{"compound": "intact In–O bond close to the interface between amorphous SiO2 and the amorphous InGaZnO4 beneath it (model 2)", "system": "0.4 Å into the amorphous SiO2 from interface 1, total charge 0, reaction: among the atoms of In-O + HCl, a step that breaks In-O, In-O and In-O and forms In-O, In-O, In-Cl and Zn-O", "method": "r2SCAN+rVV10", "remark": "one path at one site in one model; an end point may not be fully relaxed; may include a change elsewhere in the stack; not checked against measurements", "energy of the initial state relative to the neutral site alone and HCl in the gas [eV]": 0.46, "energy of the final state relative to the neutral site alone and HCl in the gas [eV]": 0.51}